bixbyite La$_2$O$_3$, F-for-O substitution / DD-RSH-CAM (remark: this charge state isn't settled) / d$_{min}$(F–La), q = -1 2.48 Å / displacement of F from the lattice site in charge state -1 0.16 Å